r²SCAN run on Mn3Rh4Sb [I4/mmm] finished: mean atomic volume = 15 Å³/atom